First-principles data

Formula & Symmetry & Case & Functional & Remark & Most stable charge state at the dislocation core with the Fermi level at mid-gap [e] & Equilibrium charge state q in the bulk for E$_F$ = E$_{VBM}$ + E$_g$/2 [e] & Charge transition level ε(0/-1) at the dislocation core, relative to the bulk VBM [eV] \\
\hline
aluminum arsenide & F-43m & substitutional B on the Al site at the Al core of the undissociated 60° dislocation, Burgers vector 1/2⟨110⟩, line along ⟨110⟩, glide plane (111), core structure: glide set, with a 5/7 ring and a single period, one defect per 16.1 Å of line & HSE06 on r²SCAN geometries & not checked against measurements & 0.00 & 0.00 & 1.43 \\